Crystal	Symmetry	System	Method	Result
TaNbCN	R3m	+2% biaxial strain parallel to (0001)	MACE-MPA-0 (machine-learned potential)	E_strain 10.46 meV/atom; ⟨σ_∥⟩ (tension positive) 7.287 GPa
HfNF	P-1	-1% biaxial strain parallel to (001)	DFT (PBE)	E_strain 2.004 meV/atom; ⟨σ_∥⟩ (tension positive) -2.069 GPa
MgCdSn2O6	R3	[11-20], [0001] shear strain component = +3.6%	MACE-MPA-0 (machine-learned potential)	E_strain 2.130 meV/atom; shear stress τ 1.509 GPa
InGaN2	R3m	-2.4% biaxial strain parallel to (0001)	PET-MAD-S 1.6 (machine-learned potential)	E_strain 16.83 meV/atom; ⟨σ_∥⟩ (tension positive) -8.610 GPa
In6P3As2Sb	P3m1	-1% biaxial strain parallel to (0001)	MACE-MPA-0+D3(BJ) (machine-learned potential)	E_strain 1.956 meV/atom; ⟨σ_∥⟩ (tension positive) -1.127 GPa
TiCoNi2Al2	Amm2	-0.8% uniaxial strain along [010]	MACE-MPA-0 (machine-learned potential)	E_strain 0.410 meV/atom; σ_uniaxial (tensile > 0) -1.268 GPa
Ni3Fe	I4/mmm	+1.5% uniaxial strain along [110]	MACE-MPA-0 (machine-learned potential)	E_strain 2.002 meV/atom; σ_uniaxial (tensile > 0) 3.717 GPa
delafossite YCuO2	R-3m	under uniaxial strain of +1% in the [0001] direction	DFT (PBEsol)	E_strain 1.012 meV/atom; σ_uniaxial (tensile > 0) 2.197 GPa
HfZr3N4	P4/mmm	+2.4% biaxial strain in (001), no Poisson relaxation	PET-MAD-S 1.6 (machine-learned potential)	E_strain 22.22 meV/atom; ⟨σ_∥⟩ (tension positive) 11.57 GPa
Mg3ZnS2Se2	I4/mmm	under uniaxial strain of +1.5% in the [100] direction	MACE-MPA-0 (machine-learned potential)	E_strain 1.352 meV/atom; σ_uniaxial (tensile > 0) 1.487 GPa
ScGaN2	R-3m	-0.5% biaxial strain parallel to (10-10)	DFT (PBE)	E_strain 0.672 meV/atom; ⟨σ_∥⟩ (tension positive) -1.876 GPa
NaTiNBr	R3m	+1% biaxial strain in the (11-20) plane	CHGNet 0.3.0 (machine-learned potential)	E_strain 0.678 meV/atom; ⟨σ_∥⟩ (tension positive) 0.910 GPa
TiRuO4	Pmn2_1	under uniaxial strain of -0.75% in the [001] direction	MACE-MPA-0 (machine-learned potential)	E_strain 0.208 meV/atom; σ_uniaxial (tensile > 0) -0.771 GPa
NaCl-type LaSb	-	+2% biaxial strain parallel to (001)	PET-OMat-S (machine-learned potential)	E_strain 10.50 meV/atom; ⟨σ_∥⟩ (tension positive) 2.278 GPa
carobbiite (KF)	-	+3.6% biaxial strain parallel to (111)	DFT (PBE)	E_strain 6.657 meV/atom; ⟨σ_∥⟩ (tension positive) 1.628 GPa
BaSrTi2O6	Fm-3m	under uniaxial strain of -1% in the [001] direction	CHGNet 0.3.0 (machine-learned potential)	E_strain 0.809 meV/atom; σ_uniaxial (tensile > 0) -2.066 GPa
Ga3AlP3As	Cm	under uniaxial strain of -3% in the [010] direction	GFN1-xTB (tight binding)	E_strain 6.597 meV/atom; σ_uniaxial (tensile > 0) -3.224 GPa
Cd5Zn3SSe7	R3m	-3.6% biaxial strain in (0001), no Poisson relaxation	DFT (PBEsol)	E_strain 29.61 meV/atom; ⟨σ_∥⟩ (tension positive) -5.326 GPa
TiMoNb3Ru5	Pm	under uniaxial strain of +1% in the [100] direction	MACE-MPA-0 (machine-learned potential)	E_strain 0.803 meV/atom; σ_uniaxial (tensile > 0) 1.598 GPa
Sr2ZrSnO6	I4/m	+1.5% biaxial strain parallel to (001)	PET-MAD-S 1.6 (machine-learned potential)	E_strain 5.370 meV/atom; ⟨σ_∥⟩ (tension positive) 4.155 GPa
CsCl	Pm-3m	-4.5% biaxial strain in (110), no Poisson relaxation	MS2	E_strain 25.40 meV/atom; ⟨σ_∥⟩ (tension positive) -2.661 GPa
V2O5	-	two-dimensional (2D) nanosheet, uniaxial Δa/a_0 = +3%, with a the shortest lattice vector	DFT (r2SCAN)	E_strain 5.092 meV/atom; in-plane uniaxial stress (+ tensile, − compressive) 1.945 N/m
Cd4Se3Te	P3m1	-2.4% biaxial strain parallel to (0001)	bond-order (force field)	E_strain 9.086 meV/atom; ⟨σ_∥⟩ (tension positive) -2.180 GPa
Cd3STe2	I-4m2	+1% biaxial strain parallel to (100)	DFT (PBE)	E_strain 1.195 meV/atom; ⟨σ_∥⟩ (tension positive) 0.671 GPa